PbSnSe2 [R-3m, rhombohedral], (11-20) surface, slab thickness = 13.0 Å by DFT-PBE → CBM depth below vacuum 3.82 eV
Ge2SiC [P3m1, trigonal], point defect As_Ge (3-fold site), 1 of 18 replaced by GFN1-xTB (tight binding) → DOS within ~0.4 eV of EF 0.191 states/eV per atom
AuAgIn [F-43m, cubic], (110) surface, slab thickness = 9.0 Å by DFT-PBEsol → E_surf 0.81 J/m2
ordered PbS0.25Se0.75 [Pmm2, orthorhombic], point defect I_Se (site 2 of 2), 8.33% I doping by rev-vdW-DF2 → calculated maximum gap around the Fermi energy 0.317 eV, calculated HOMO-LUMO gap 0.000 eV
BaSr3Sn4O12 [Pmm2] by DFT-PBEsol → mixing energy relative to SrSnO3 and BaSnO3 in the Imma structure 7.853 meV atom⁻¹
ordered Si0.875Ge0.125 [P-43m, cubic] by GFN1-xTB (tight binding) → cell volume per atom 22.3 Å³ per atom
Fe2CoCu [Pmmm, orthorhombic] by PET-OMat-S (machine-learned potential) → lowest optical phonon frequency at Γ (imaginary shown as negative) 121.3 cm⁻¹
Nb6BC3 [C2, monoclinic], neutral point defect B_C (next to 1 C and 8 Nb), 30-site supercell by DFT-r2SCAN → DOS within ~0.4 eV of EF 0.366 states/eV per atom
GaAlNAs [Pmm2, orthorhombic], point defect Si_Ga, 25% Si doping by DFT-PBE → a 3.555 Å, cell parameter along the b axis 3.723 Å, unit cell dimension c 4.952 Å, mean dopant-site bond length (CN = 2) 1.817 Å, ΔV/V (per-atom volumes) -1.179 %
AlSb [I-4m2], (100) surface, 10.9 Å film by DFT (LDA) → work function φ 4.41 eV [experiment: AlSb (zincblende, F-43m): work function 4.86 eV]
In3GaSe4 [P3m1], P substituting for Se (site 1 of 4), 1 in 16 by r2SCAN+D4 (remark: doubtful: the moment doesn't fit the electron count, so bands are partly filled on this k-mesh) → net magnetic moment of the simulation cell (spin only) 0.556 μ_B, highest spin magnetic moment among all atomic sites 0.079 μ_B
Ti4Co7Ge6 [Im-3m, cubic], neutral point defect Ti_Co (6-fold site), 34-site supercell by DFT-r2SCAN → DOS within ~0.4 eV of EF 0.544 states/eV per atom
CsTi2CP [P4mm, tetragonal] by DFT-PBEsol → a 4.044 Å, unit cell dimension c 7.267 Å, density 3.795 g/cm³, mean nearest-neighbour distance 2.372 Å, average distance between each Cs atom and its closest neighbour 3.161 Å
ZrSnS4 [Imma, orthorhombic], point defect P_S (next to 1 Sn and 2 Zr), 1 of 16 replaced by PBE+rVV10L → calculated HOMO-LUMO gap 0.000 eV
ScAlO3 [R32, rhombohedral], point defect Ti_Sc, 1 of 8 replaced by DFT-PBEsol → calculated maximum gap around the Fermi energy 3.330 eV, calculated HOMO-LUMO gap 0.347 eV
YCoGa5 [P4/mmm, tetragonal], point defect Ca_Y, 1 of 4 replaced by DFT-PBEsol → DOS within ~0.4 eV of EF 0.342 states/eV per atom